Relaxed structures from a DFT study of the reaction Si-Si + HCl → Si-Cl + H-Si of one molecule with one Si-Si bond in hydrogenated amorphous silicon, with 10% H (modelled as H12Si108)

They can include metastable forms, forms that only their symmetry keeps from distorting, and reference structures, such as a clean host or a free molecule. Many lattices were held, and may come from another functional. Learned potentials proposed many of the starting structures, and made any amorphous part.

A cell of the film after the reaction (1 Cl, 13 H and 108 Si atoms), relaxed in r2SCAN+rVV10:
122
Lattice="12.8895 0.1706 -0.2173 0.1676 13.565 -0.2378 -0.2162 -0.2357 13.3633" pbc="T T T"
H 11.991 3.506 -0.217
Si 12.389 2.074 -0.12
Si 4.027 8.93 0.157
Si 11.521 10.649 0.224
Si 4.788 13.209 0.213
Si 6.206 6.143 0.409
Si 8.463 5.277 0.582
H 11.032 7.033 0.57
Si 9.571 7.323 0.659
Si 0.897 11.094 0.7
H 11.281 13.469 1.066
Si 7.22 9.892 1.221
Si 8.562 13.3 1.242
Si 3.165 3.35 1.259
H 1.866 4.093 1.286
Si 6.563 12.106 1.352
Si 5.695 8.151 1.58
Si 7.133 1.795 1.755
Si 4.83 4.902 1.836
Si 2.777 10.028 1.834
Si 11.996 0.982 1.875
Si 3.186 13.347 1.942
Cl 0.26 7.679 2.041
Si 0.953 12.854 2.192
Si 9.106 9.02 2.292
Si 8.196 3.759 2.359
Si 10.891 10.534 2.544
H 2.439 6.65 2.678
Si 3.387 1.831 3.043
H 10.868 6.482 2.953
Si 2.02 8.183 3.146
Si 9.675 12.569 3.19
H 12.821 4.687 3.262
Si 3.9 11.6 3.315
Si 3.789 6.171 3.46
Si 5.614 1.403 3.63
Si 6.457 4.716 3.574
Si 6.019 12.545 3.564
Si 10.711 1.027 3.786
Si 4.873 8.233 3.841
Si 9.369 2.859 4.165
Si 10.493 6.697 4.38
Si 8.636 8.132 4.405
Si 12.414 10.365 4.416
Si 0.678 12.266 4.49
Si 6.655 6.884 4.609
Si 7.985 11.99 4.749
Si 0.437 4.628 4.885
Si 2.755 4.704 5.088
Si 5.934 3.162 5.241
Si 2.733 2.295 5.251
Si 1.085 8.364 5.291
Si 2.845 12.008 5.326
Si 10.1 4.663 5.41
Si 12.169 0.683 5.493
Si 12.478 6.816 5.566
Si 7.922 2.159 5.87
Si 8.632 10.017 5.874
Si 0.508 2.546 6.006
H 11.258 4.191 6.234
Si 10.944 10.678 6.227
Si 7.58 0.018 6.682
Si 3.378 0.473 6.712
Si 6.768 6.296 6.873
Si 3.336 10.4 6.948
Si 11.378 12.926 6.913
Si 2.792 8.091 7.032
Si 5.327 4.479 7.188
Si 8.82 5.241 7.212
Si 3.277 5.628 7.171
Si 5.46 -0.058 7.722
Si 8.369 3.109 7.917
Si 12.084 7.288 7.866
Si 12.121 9.635 7.947
Si 7.383 10.057 7.932
Si 5.283 11.238 8.079
Si 9.429 13.323 8.085
Si 1.294 10.675 8.223
Si 0.818 2.881 8.327
Si 6.663 7.906 8.604
Si 0.357 12.764 8.579
Si 1.925 0.832 8.673
Si 10.16 6.244 8.788
Si 6.311 3.326 8.989
Si 2.132 4.702 9.089
Si 9.776 1.865 9.241
Si 8.958 11.3 9.304
Si 2.571 7.976 9.444
Si 11.871 2.958 9.626
Si 5.513 1.197 9.714
Si 0.789 6.51 9.703
Si 11.119 10.445 9.925
Si 8.269 6.923 9.964
Si 4.854 7.6 10.106
Si 4.346 10.993 10.243
Si 2.205 10.097 10.255
Si 7.208 4.858 10.527
Si 12.326 12.472 10.464
Si 3.292 0.991 10.639
Si 10.894 4.926 10.614
H 12.553 2.181 10.714
Si 3.342 4.557 11.241
Si 8.983 1.753 11.404
Si 12.295 6.728 11.404
Si 8.086 11.842 11.398
Si 6.966 0.499 11.464
Si 5.32 5.763 11.489
Si 5.103 9.343 11.629
Si 3.425 12.584 11.597
Si 11.059 8.859 11.72
Si 8.965 4.074 11.875
Si 8.853 8.087 11.922
Si 1.32 11.539 11.913
Si 10.817 0.388 11.999
H 2.374 5.321 12.097
Si 7.287 9.787 12.281
Si 3.634 2.535 12.409
H 0.162 6.216 12.857
Si 9.854 12.301 12.918
H 0.738 1.544 13.14
H 2.847 7.634 13.071
Si 5.594 1.37 13.191

A cell of the film after the reaction (1 Cl, 13 H and 108 Si atoms), relaxed in r2SCAN+rVV10:
122
Lattice="13.0923 -0.1068 0.4186 -0.1023 13.1515 -0.1951 0.4196 -0.1973 13.6696" pbc="T T T"
H 3.502 3.276 0.266
Si 2.07 5.97 0.313
H 6.929 0.419 0.414
Si 9.209 2.586 0.457
Si 8.838 10.121 0.538
Si 12.287 4.666 0.579
Si 4.523 8.481 0.606
Si 4.955 10.783 0.616
Si 9.525 12.272 1.092
Si 3.58 4.337 1.313
Si 5.883 5.027 1.308
Si 11.385 2.655 1.388
Si 0.165 6.309 1.673
Si 3.109 11.745 1.683
Si 11.78 12.319 1.718
Si 6.845 10.577 1.808
Si 7.854 3.837 1.884
Si 12.925 10.18 1.928
Si 9.297 5.746 2.017
Si 7.815 7.503 1.954
Si 9.671 8.909 2.321
Si 11.891 8.171 2.58
Si 4.32 7.92 2.883
Si 8.082 12.155 2.881
Si 3.314 0.634 3.115
Si 6.104 6.476 3.14
Si 1.468 10.776 3.099
Si 2.829 3.028 3.265
Si 11.697 2.543 3.716
Si 5.845 9.495 3.684
Si 0.774 5.984 3.944
Si 1.22 12.96 3.942
Si 12.139 0.217 4.036
Si 9.271 10.517 4.046
Si 7.792 2.936 4.084
Si 0.609 3.62 4.207
Si 10.024 5.976 4.329
Si 7.362 0.657 4.468
Si 2.741 7.341 4.517
Si 5.041 0.145 4.777
Si 11.977 7.272 4.765
Si 9.922 3.696 4.87
Si 1.592 9.331 4.966
Si 7.711 9.171 5.141
Si 4.912 11.029 5.222
Si 10.637 12.036 5.228
Si 3.834 3.326 5.38
Si 6.363 6.106 5.434
Si 6.205 3.814 5.57
Si 8.507 7.095 5.844
Si 1.993 12.798 6.121
Si 8.784 0.041 6.256
Si 2.879 10.663 6.342
Si 4.301 6.856 6.363
Si 3.89 1.221 6.492
Si 12.653 8.74 6.497
Si 6.418 10.194 6.787
Si 12.904 3.364 6.924
Si 3.132 4.885 7.017
Si 11.636 10.871 7.011
Si 10.543 3.555 7.111
Si 9.003 1.886 7.681
Si 6.967 3.19 7.721
Si 0.881 5.229 7.742
Si 7.917 11.679 7.673
Si 5.404 8.391 7.928
Si 13.226 12.448 7.851
Si 9.243 7.913 8.067
Si 9.681 10.264 8.236
Si 13.098 1.564 8.399
Si 5.144 1.895 8.376
Si 12.983 7.241 8.375
Si 2.443 10.177 8.65
H 4.327 6.299 8.753
H 7.488 12.519 8.821
Si 3.616 3.553 8.904
Si 10.11 4.656 9.181
Si 7.231 7.373 9.161
Si 6.677 5.103 9.301
H 5.315 12.055 9.321
H 5.422 0.884 9.418
Si 1.653 2.438 9.445
Si 1.046 11.87 9.445
Si 10.876 6.848 9.45
Si 1.323 8.273 9.574
Si 4.285 9.304 9.723
Si 9.32 1.414 9.925
Si 4.414 5.47 10.017
Si 0.707 4.488 10.092
Si 11.622 1.502 10.191
H 7.091 10.795 10.407
Si 5.622 11.053 10.375
H 3.672 0.307 10.457
Si 10.027 10.702 10.502
H 7.403 4.873 10.647
Si 2.216 0.558 10.668
Si 8.505 3.504 10.744
Si 11.584 3.712 10.759
Si 3.289 7.462 10.79
Si 12.3 11.015 11.087
Si 9.326 12.842 11.295
Si 7.32 7.887 11.564
Cl 6.666 2.671 11.67
H 6.277 8.947 11.753
Si 13.054 8.927 11.823
Si 11.119 7.497 11.87
Si 11.745 0.002 12.037
Si 9.347 9.015 12.033
Si 1.447 4.456 12.35
H 2.099 3.112 12.41
Si 4.835 11.799 12.406
Si 9.97 3.975 12.458
H 5.243 0.087 12.861
Si 1.932 0.534 12.957
Si 3.038 7.823 13.082
Si 1.404 9.522 13.206
Si 2.614 11.546 13.156
Si 8.762 0.303 13.602
Si 10.875 5.772 13.581
H 2.931 1.364 13.688
Si 6.805 6.879 13.733
Si 12.823 0.623 14.015

A cell of the film with the gas or its products, at a minimum along the reaction's path (1 Cl, 13 H and 108 Si atoms), relaxed in r2SCAN+rVV10:
122
Lattice="12.8895 0.1706 -0.2173 0.1676 13.565 -0.2378 -0.2162 -0.2357 13.3633" pbc="T T T"
H 11.969 3.499 -0.235
Si 12.359 2.066 -0.126
Si 3.972 8.906 0.149
Si 11.484 10.642 0.2
Si 4.741 13.198 0.181
Si 6.186 6.116 0.347
Si 8.451 5.259 0.562
H 11.05 7.062 0.619
Si 9.572 7.307 0.658
Si 0.843 11.117 0.658
H 11.204 13.482 1.047
Si 3.162 3.399 1.249
Si 7.239 9.908 1.198
Si 8.521 13.26 1.21
H 1.83 4.082 1.265
Si 6.51 12.094 1.329
Si 5.755 8.149 1.435
Si 7.105 1.74 1.709
Si 2.649 9.993 1.781
Si 11.933 0.979 1.861
Si 4.747 5.029 1.876
Si 3.106 13.41 1.872
Si 0.893 12.856 2.173
Si 8.2 3.677 2.279
Si 9.101 9.005 2.278
Si 10.868 10.528 2.526
Si 3.368 1.86 3.014
H 11.113 6.596 2.972
Si 3.801 11.671 3.232
Si 9.637 12.559 3.168
H 12.783 4.709 3.32
Si 2.214 8.226 3.345
Si 3.515 6.275 3.432
Si 6.472 4.59 3.488
Si 5.955 12.546 3.529
Si 5.585 1.377 3.585
Si 5.338 7.673 3.709
Si 10.674 1.015 3.784
Si 9.32 2.836 4.132
H 3.161 9.005 4.212
Si 10.602 6.697 4.372
Si 8.775 8.127 4.412
Si 12.35 10.364 4.425
Si 0.637 12.254 4.475
Si 7.068 6.571 4.619
Si 7.94 11.984 4.718
Si 0.431 4.603 4.934
Cl 5.447 9.437 4.861
Si 2.74 4.707 5.089
Si 2.73 2.296 5.236
Si 5.895 3.12 5.214
Si 10.076 4.655 5.34
Si 0.915 8.34 5.279
Si 2.808 12.009 5.298
Si 12.137 0.672 5.483
Si 12.472 6.746 5.684
Si 7.891 2.14 5.848
Si 8.615 10.027 5.865
Si 0.5 2.514 6.003
H 11.233 4.111 6.123
Si 10.907 10.701 6.234
Si 7.551 0.002 6.667
Si 3.351 0.465 6.69
Si 6.823 6.232 6.897
Si 3.271 10.398 6.934
Si 11.352 12.935 6.916
Si 2.678 8.099 7.026
Si 5.315 4.471 7.155
Si 8.885 5.204 7.228
Si 3.266 5.648 7.162
Si 5.595 13.484 7.463
Si 8.379 3.075 7.889
Si 12.066 7.293 7.938
Si 12.095 9.64 7.942
Si 7.352 10.055 7.911
Si 5.236 11.218 8.067
Si 9.397 13.313 8.077
Si 1.259 10.688 8.224
Si 0.797 2.873 8.322
Si 6.662 7.896 8.576
Si 0.33 12.774 8.576
Si 1.908 0.831 8.662
Si 10.167 6.225 8.835
Si 6.31 3.303 8.946
Si 2.114 4.693 9.07
Si 9.76 1.843 9.242
Si 8.928 11.286 9.282
Si 2.548 7.97 9.435
Si 11.859 2.937 9.629
Si 5.494 1.184 9.685
Si 0.787 6.496 9.746
Si 11.087 10.443 9.914
Si 8.248 6.903 9.957
Si 4.841 7.594 10.072
Si 2.18 10.091 10.246
Si 4.325 10.978 10.235
Si 12.289 12.474 10.447
Si 7.193 4.832 10.493
Si 3.275 0.992 10.622
Si 10.899 4.903 10.649
H 12.55 2.154 10.708
Si 3.322 4.544 11.214
Si 6.939 0.482 11.435
Si 8.952 1.741 11.399
Si 5.302 5.743 11.436
Si 12.291 6.718 11.447
Si 8.056 11.826 11.37
Si 5.079 9.321 11.62
Si 3.393 12.58 11.565
Si 11.034 8.847 11.704
Si 8.944 4.059 11.858
Si 8.835 8.065 11.917
Si 1.287 11.548 11.883
Si 10.789 0.381 11.992
H 2.367 5.315 12.079
Si 7.272 9.773 12.257
Si 3.614 2.536 12.4
H 0.134 6.261 12.934
Si 9.819 12.285 12.891
H 2.873 7.547 13.055
Si 5.561 1.345 13.156
H 0.711 1.526 13.15

A cell of the film after the reaction (1 Cl, 13 H and 108 Si atoms), relaxed in r2SCAN+rVV10:
122
Lattice="12.8895 0.1706 -0.2173 0.1676 13.565 -0.2378 -0.2162 -0.2357 13.3633" pbc="T T T"
H 11.969 3.49 -0.208
Si 12.367 2.059 -0.109
Si 3.98 8.915 0.162
Si 11.508 10.629 0.222
Si 4.756 13.191 0.195
Si 6.188 6.097 0.351
Si 8.456 5.252 0.568
H 11.054 7.057 0.627
Si 9.576 7.302 0.665
Si 0.885 11.057 0.713
H 11.221 13.461 1.064
Si 7.249 9.9 1.204
Si 8.532 13.254 1.228
Si 3.164 3.382 1.261
H 1.831 4.064 1.28
Si 6.52 12.085 1.345
Si 5.765 8.137 1.426
Si 7.115 1.739 1.73
Si 11.953 0.959 1.874
Si 4.745 5.018 1.886
Si 2.696 9.921 1.882
Si 3.124 13.377 1.891
H 0.628 7.533 2.244
Si 0.91 12.833 2.187
Si 8.202 3.686 2.303
Si 9.108 9 2.288
Si 10.882 10.519 2.544
Si 3.369 1.837 3.024
H 11.056 6.591 2.972
Si 1.845 7.955 3.015
Si 9.649 12.553 3.186
H 12.78 4.692 3.317
Si 3.812 11.652 3.282
Si 3.44 6.286 3.38
Si 6.462 4.6 3.504
Si 5.965 12.538 3.547
Si 5.59 1.37 3.599
Si 5.249 7.693 3.681
Si 10.687 1.013 3.795
Si 9.347 2.849 4.145
Si 10.599 6.717 4.389
Si 8.74 8.122 4.415
Si 12.392 10.35 4.429
Si 0.646 12.26 4.492
Si 6.987 6.607 4.625
Si 7.947 11.981 4.733
Cl 5.24 9.455 4.819
Si 0.425 4.606 4.932
Si 2.734 4.713 5.072
Si 2.733 2.301 5.241
Si 5.905 3.115 5.223
Si 1.049 8.359 5.209
Si 2.81 12.031 5.332
Si 10.095 4.67 5.362
Si 12.145 0.673 5.5
Si 12.524 6.802 5.639
Si 7.908 2.142 5.852
Si 8.619 10.02 5.87
Si 0.504 2.519 6.013
H 11.247 4.144 6.163
Si 10.927 10.681 6.232
Si 7.563 0.005 6.675
Si 3.359 0.483 6.711
Si 6.81 6.236 6.907
Si 11.364 12.92 6.925
Si 2.74 8.111 7.01
Si 3.282 10.423 6.968
Si 3.275 5.645 7.148
Si 5.317 4.459 7.163
Si 8.874 5.206 7.229
Si 5.608 13.497 7.477
Si 8.38 3.076 7.899
Si 12.089 7.288 7.913
Si 7.36 10.056 7.92
Si 12.103 9.633 7.953
Si 5.254 11.234 8.083
Si 9.409 13.308 8.083
Si 1.262 10.684 8.243
Si 0.806 2.876 8.329
Si 6.666 7.899 8.589
Si 0.337 12.773 8.6
Si 1.913 0.833 8.68
Si 10.179 6.228 8.819
Si 6.314 3.301 8.96
Si 2.128 4.697 9.068
Si 9.77 1.842 9.244
Si 8.939 11.285 9.294
Si 2.552 7.967 9.424
Si 11.866 2.94 9.635
Si 5.501 1.183 9.705
Si 0.793 6.494 9.739
Si 11.097 10.437 9.925
Si 8.266 6.908 9.956
Si 4.842 7.598 10.083
Si 4.334 10.982 10.247
Si 2.194 10.08 10.258
Si 7.207 4.837 10.494
Si 12.309 12.459 10.477
Si 3.279 0.985 10.641
Si 10.903 4.908 10.642
H 12.551 2.158 10.717
Si 3.335 4.539 11.215
Si 8.967 1.736 11.403
Si 5.312 5.741 11.438
Si 12.299 6.717 11.442
Si 8.072 11.824 11.386
Si 6.951 0.48 11.451
Si 5.081 9.327 11.634
Si 3.395 12.571 11.587
Si 11.044 8.844 11.716
Si 8.954 4.057 11.861
Si 8.845 8.063 11.924
Si 1.304 11.507 11.92
Si 10.8 0.374 12.006
H 2.38 5.315 12.076
Si 7.279 9.77 12.262
Si 3.625 2.534 12.411
H 0.146 6.251 12.923
Si 9.836 12.277 12.91
H 2.872 7.566 13.058
Si 5.573 1.343 13.174
H 0.718 1.527 13.159

A cell of the film after the reaction (1 Cl, 13 H and 108 Si atoms), relaxed in r2SCAN+rVV10:
122
Lattice="13.5731 0.2809 -0.1255 0.2768 13.2642 -0.0296 -0.1275 -0.0315 12.9481" pbc="T T T"
Si 12.597 11.375 0.006
H 11.259 1.081 0.125
Si 2.885 10.098 0.093
H 12.062 9.996 0.154
Si 1.551 3.497 0.346
Si 7.278 3.429 0.468
Si 10.734 2.391 0.611
H 12.496 7.901 0.603
H 11.847 3.375 0.703
Si 8.766 8.737 1.045
Si 3.483 2.396 1.224
Si 0.308 7.323 1.193
Si 6.863 7.304 1.151
Si 9.004 12.754 1.213
Si 2.562 0.201 1.393
Si 7.137 1.216 1.396
Si 7.625 10.808 1.352
H 11.905 5.932 1.832
Si 0.892 5.155 1.886
Si 3.144 5.784 1.906
Si 13.326 1.094 1.989
Si 7.451 5.148 1.999
Si 3.003 11.264 2.167
Si 12.662 12.233 2.182
H 1.223 0.43 2.433
H 11.431 9.583 2.447
Si 10.349 8.606 2.788
Si 10.371 1.979 2.852
Si 3.942 3.92 2.991
Si 11.188 6.421 3.04
Si 1.116 8.561 3.015
Si 10.489 12.895 2.96
Si 5.706 8.106 3.085
Si 3.361 7.652 3.25
Si 0.934 10.873 3.312
Si 6.561 10.27 3.414
Si 9.31 5.217 3.481
Si 6.605 0.872 3.654
Si 12.553 2.459 3.755
Si 5.987 4.613 3.754
Si 0.308 4.166 4.033
Si 4.478 11.071 3.953
Cl 2.644 0.809 4.261
Si 9.135 3.081 4.475
Si 4.891 13.268 4.495
Si 8.78 12.848 4.635
Si 6.362 6.666 4.829
Si 6.851 2.832 4.896
Si 2.561 4.105 4.925
Si 12.598 6.157 4.908
Si 0.604 7.535 5.016
Si 9.583 8.956 4.992
Si 8.655 6.724 5.13
Si 2.7 6.551 5.257
Si 7.957 10.678 5.281
Si 1.199 11.132 5.666
Si 9.657 1.258 5.91
Si 12.005 1.468 5.865
Si 3.464 10.422 5.98
Si 11.379 9.053 6.56
Si 0.142 9.21 6.566
Si 4.654 0.682 6.73
Si 3.16 2.602 6.703
Si 3.565 8.152 6.73
Si 0.414 13.082 6.808
Si 5.608 7.226 6.924
Si 11.651 6.745 7.013
Si 6.309 2.28 7.187
Si 9.437 6.006 7.184
Si 6.872 10.8 7.444
Si 4.631 11.733 7.59
Si 1.472 1.537 7.842
Si 8.498 1.916 7.832
Si 11.637 2.694 7.869
Si 4.575 3.516 8.29
Si 9.655 3.904 8.281
Si 6.603 8.686 8.413
Si 10.257 9.597 8.543
Si 4.821 5.807 8.624
Si 8.736 7.755 8.584
Si 0.911 8.493 8.754
Si 8.656 11.35 8.877
Si 13.482 12.781 8.893
Si 3.181 7.627 8.976
Si 0.042 2.924 9.08
Si 12.812 7.192 9.075
Si 8.979 0.333 9.455
Si 11.31 0.898 9.496
Si 3.296 11.568 9.538
Si 1.727 0.249 9.753
Si 1.089 10.607 9.768
Si 0.304 5.02 10.082
Si 4.975 8.608 10.268
Si 11.364 8.659 10.393
Si 3.957 3.04 10.537
Si 9.799 4.655 10.52
Si 6.39 5.637 10.451
Si 8.53 6.587 10.563
Si 12.477 2.362 10.881
Si 7.617 1.492 11.024
H 12.395 9.53 11.027
Si 8.314 10.513 11.053
Si 6.169 3.463 11.237
Si 12.008 4.632 11.214
H 1.189 8.138 11.265
Si 2.281 4.549 11.38
Si 4.38 10.554 11.376
Si 9.33 8.439 11.722
H 9.441 11.286 11.668
Si 5.471 7.051 12.039
Si 1.001 11.237 12.042
Si 1.731 0.15 12.13
Si 3.946 1.311 12.114
Si 9 3.049 12.081
H 11.532 12.096 12.069
Si 6.432 11.264 12.257
Si 6.052 0.334 12.396
H 12.034 5.137 12.619
Si 3.36 6.242 12.599
Si 1.815 7.956 12.62
H 9.515 12.798 12.821
Si 0.129 1.61 12.894

A cell of the film with the gas or its products, at a minimum along the reaction's path (1 Cl, 13 H and 108 Si atoms), relaxed in r2SCAN+rVV10:
122
Lattice="12.8895 0.1706 -0.2173 0.1676 13.565 -0.2378 -0.2162 -0.2357 13.3633" pbc="T T T"
Si 12.217 1.931 -0.166
H 11.778 3.353 -0.174
Si 3.998 8.944 0.133
Si 11.492 10.626 0.193
Si 4.766 13.234 0.181
Si 6.254 6.179 0.369
Si 8.506 5.282 0.559
H 11.088 7.132 0.648
Si 9.604 7.333 0.67
Si 0.876 11.055 0.678
H 11.228 13.066 1.029
H 2.057 4.193 1.092
Si 3.299 3.381 1.172
Si 7.214 9.918 1.199
Si 8.537 13.284 1.204
Si 6.525 12.119 1.327
Si 5.695 8.178 1.519
Si 11.782 0.727 1.748
Si 7.151 1.797 1.706
Si 4.88 4.964 1.806
Si 2.73 9.989 1.836
Si 3.144 13.43 1.89
Si 0.922 12.836 2.155
Si 8.201 3.765 2.323
Si 9.074 9.014 2.29
H 0.98 1.793 2.384
Si 10.871 10.507 2.524
Cl 0.399 2.918 2.728
Si 3.469 1.889 3.015
H 11.041 6.715 3.012
Si 9.617 12.52 3.171
Si 3.56 6.153 3.283
Si 3.836 11.667 3.255
Si 2.504 8.185 3.401
Si 6.471 4.74 3.537
H 12.67 5.098 3.526
Si 5.983 12.546 3.539
Si 5.665 1.397 3.596
Si 10.653 0.963 3.731
Si 4.914 8.138 3.769
Si 9.383 2.855 4.104
Si 10.543 6.78 4.419
Si 8.63 8.143 4.412
Si 12.416 10.383 4.393
Si 0.666 12.293 4.466
Si 6.669 6.866 4.642
Si 7.936 11.973 4.732
Si 0.433 4.77 5.076
Si 2.752 4.753 5.058
Si 2.749 2.341 5.225
Si 5.953 3.181 5.202
Si 10.111 4.688 5.328
Si 1.093 8.423 5.275
Si 2.83 12.033 5.3
Si 12.152 0.721 5.436
Si 12.48 6.922 5.714
Si 7.942 2.177 5.829
Si 8.62 10.026 5.864
Si 0.511 2.587 6.002
H 11.262 4.208 6.156
Si 10.938 10.694 6.199
Si 7.579 0.035 6.641
Si 3.373 0.502 6.678
Si 6.787 6.288 6.894
Si 3.333 10.416 6.923
Si 11.378 12.948 6.869
Si 3.304 5.654 7.144
Si 2.778 8.111 7.05
Si 5.337 4.476 7.163
Si 8.863 5.255 7.171
Si 5.458 -0.051 7.675
Si 8.394 3.124 7.874
Si 12.117 9.684 7.944
Si 7.376 10.06 7.913
Si 12.078 7.36 7.969
Si 9.428 13.331 8.047
Si 5.28 11.25 8.054
Si 1.301 10.7 8.206
Si 0.823 2.891 8.324
Si 0.352 12.782 8.547
Si 1.926 0.843 8.646
Si 6.673 7.912 8.606
Si 10.165 6.245 8.797
Si 6.329 3.316 8.954
Si 2.143 4.72 9.058
Si 9.785 1.872 9.205
Si 8.952 11.303 9.268
Si 2.58 7.987 9.452
Si 11.885 2.95 9.628
Si 5.511 1.187 9.667
Si 0.812 6.517 9.743
Si 11.106 10.45 9.908
Si 8.268 6.907 9.965
Si 4.86 7.604 10.093
Si 2.211 10.115 10.236
Si 4.358 11.002 10.225
Si 12.322 12.451 10.424
Si 7.21 4.841 10.506
Si 3.295 0.98 10.598
Si 10.905 4.915 10.615
H 12.563 2.177 10.72
Si 3.364 4.559 11.202
Si 8.946 1.736 11.347
Si 8.043 11.807 11.344
Si 6.951 0.461 11.404
Si 12.304 6.718 11.433
Si 5.333 5.771 11.466
Si 5.092 9.343 11.614
Si 3.412 12.584 11.572
Si 11.058 8.848 11.691
Si 10.732 0.306 11.89
Si 8.967 4.054 11.854
Si 8.86 8.072 11.921
Si 1.311 11.533 11.898
H 2.383 5.282 12.078
Si 3.694 2.528 12.335
Si 7.278 9.765 12.258
H 0.127 6.242 12.927
Si 9.796 12.254 12.87
H 2.844 7.626 13.047
Si 5.621 1.357 13.135
H 0.59 1.476 13.186

A cell of the film with the gas or its products, at a minimum along the reaction's path (1 Cl, 13 H and 108 Si atoms), relaxed in r2SCAN+rVV10:
122
Lattice="12.8895 0.1706 -0.2173 0.1676 13.565 -0.2378 -0.2162 -0.2357 13.3633" pbc="T T T"
Si 4.016 8.955 0.125
Si 11.481 10.632 0.197
Si 4.821 13.214 0.172
Si 6.229 6.159 0.387
Si 8.49 5.28 0.573
H 11.081 7.107 0.642
Si 0.874 10.991 0.62
Si 9.6 7.327 0.673
H 11.561 13.218 1.089
Si 3.197 3.365 1.21
H 1.94 4.161 1.166
Si 7.235 9.909 1.209
Si 8.571 13.321 1.236
Si 6.575 12.118 1.335
Si 5.699 8.177 1.524
Si 7.129 1.81 1.743
H 0.491 0.495 1.784
Si 11.814 1.069 1.807
Si 4.835 4.935 1.809
Si 2.743 9.966 1.845
Si 3.256 13.353 1.915
Si 1.067 12.684 2.133
Si 8.19 3.774 2.349
Si 9.089 9.002 2.303
Si 10.879 10.505 2.527
Cl 0.215 2.648 2.838
Si 3.365 1.859 3.022
H 11.02 6.693 3.011
Si 9.627 12.508 3.181
Si 3.578 6.156 3.309
Si 3.903 11.595 3.286
H 12.805 5.188 3.408
Si 2.493 8.165 3.403
Si 6.439 4.736 3.544
Si 6.012 12.556 3.547
Si 5.598 1.413 3.605
Si 10.606 0.96 3.756
Si 4.912 8.174 3.775
Si 9.372 2.871 4.135
Si 10.547 6.772 4.425
Si 8.63 8.135 4.426
Si 12.429 10.401 4.389
Si 0.652 12.336 4.465
Si 6.652 6.87 4.641
Si 7.95 11.981 4.749
Si 0.462 4.792 4.986
Si 2.776 4.748 5.074
Si 2.726 2.339 5.236
Si 5.925 3.182 5.218
Si 1.095 8.436 5.277
Si 2.836 12.049 5.287
Si 12.144 0.765 5.43
Si 10.129 4.689 5.359
Si 12.497 6.915 5.697
Si 7.92 2.189 5.841
Si 8.626 10.028 5.877
Si 0.495 2.635 5.972
H 11.262 4.211 6.211
Si 10.947 10.707 6.198
Si 7.581 0.046 6.654
Si 3.373 0.512 6.685
Si 6.779 6.301 6.898
Si 3.323 10.427 6.916
Si 11.383 12.965 6.861
Si 2.783 8.117 7.051
Si 5.336 4.484 7.181
Si 8.854 5.269 7.179
Si 3.304 5.657 7.16
Si 5.457 -0.036 7.686
Si 8.386 3.137 7.883
Si 12.119 9.688 7.943
Si 7.38 10.076 7.929
Si 12.084 7.361 7.955
Si 5.278 11.262 8.046
Si 9.437 13.348 8.052
Si 1.297 10.712 8.199
Si 0.811 2.917 8.303
Si 0.353 12.796 8.544
Si 1.918 0.867 8.646
Si 6.67 7.924 8.612
Si 10.163 6.262 8.797
Si 6.328 3.327 8.971
Si 2.137 4.728 9.07
Si 9.787 1.889 9.208
Si 8.956 11.33 9.291
Si 2.586 7.995 9.455
Si 11.884 2.978 9.617
Si 5.508 1.199 9.684
Si 0.811 6.532 9.744
Si 11.107 10.459 9.907
Si 8.266 6.919 9.968
Si 4.864 7.618 10.109
Si 2.219 10.126 10.222
Si 4.362 11.015 10.216
Si 12.318 12.465 10.421
Si 7.209 4.854 10.517
Si 3.286 1.003 10.609
Si 10.902 4.934 10.617
H 12.577 2.206 10.7
Si 3.352 4.566 11.22
Si 6.951 0.487 11.428
Si 8.947 1.754 11.352
Si 12.304 6.734 11.434
Si 8.093 11.849 11.397
Si 5.327 5.775 11.477
Si 5.114 9.372 11.615
Si 3.426 12.597 11.573
Si 11.051 8.858 11.69
Si 10.752 0.344 11.891
Si 8.966 4.069 11.863
Si 8.857 8.078 11.927
Si 1.321 11.543 11.877
H 2.381 5.313 12.087
Si 7.3 9.792 12.269
Si 3.655 2.538 12.373
H 0.126 6.259 12.928
Si 9.865 12.309 12.925
H 11.631 3.248 13.049
H 2.862 7.644 13.026
Si 12.006 1.81 13.117
Si 5.613 1.382 13.16
H 0.598 1.521 13.157
